Computed values

HSE06 ΔSCF on r2SCAN+rVV10 geometries gives a Si atom (in H7NSi3; bonded to 2 H and N, and to N of the surface; one of 2 alike) of reacted trisilylamine (split into H7NSi3 (on N) and 2 × H (on Al)) on bare AlN(10-10) (coverage 1.08 per nm²) (remark: not checked against measurements; other products may be lower) a Si 2p3/2 core-electron binding energy shift (ΔCEBE) relative to Si attached to 3 H and N in an isolated SiH3(NSi2H6) molecule of -0.54 eV.

HSE06 ΔSCF on r2SCAN+rVV10 geometries predicts that a Si atom (bonded to 3 H and N, and to O of the surface) of intact adsorbed SiH3(NiPr2) on bare (-111) surface of monoclinic ZrO2 (adsorbed at an areal density of 0.75/nm²) (remark: not checked against measurements) has a Si 2p3/2 core-electron binding energy shift (ΔCEBE) relative to Si attached to 3 H and N in an isolated SiH3(NiPr2) molecule of -0.47 eV.